Simulation summary

- Nb2MoCN2 [#156], neutral N_{C}, 24 atoms/cell: r²SCAN electronic density of states near the Fermi level (within about 0.4 eV) 0.144 states/eV per atom
- BaSiF6 [Fm-3m]: rev-vdW-DF2 ΔE_f -3.5 eV atom⁻¹; vs measured: BaSiF6 (R-3m): formation enthalpy = -2894 kJ/mol (298 K)
- TaMn2Ga [#123], Sn_{Ga}, substitution level 1/8: vdW-DF2 (remark: doubtful: it includes the strain energy of another functional's geometry) substitution energy E_sub 0.3 eV
- Au5Cu4, (001) film, about 7 Å thick, with Li for the outermost Au: LDA work function Φ 3.2 eV
- wolframite-type scandium tantalate, Ce_{Sc}, substitution level 1/4: r²SCAN+SOC total spin moment per cell 0.981 μ_B, largest atomic spin magnetic moment 0.935 μ_B, largest magnitude of the atomic orbital moment μ_L 0.188 μ_B
- MgNiSi [P4/nmm], (100) surface, 7.7 Å film: r²SCAN+rVV10 specific surface energy 1.5 J/m^2
- KH4MnO2Cl3 [#2], S_{O} (site 2 of 2), substitution level 1/8: r²SCAN total spin moment per cell 20 μ_B, largest atomic spin magnetic moment 4.423 μ_B
- Zn7S4Se3 [R3], P substituting for Se, 1 in 6: LDA substitution energy E_sub 2.0 eV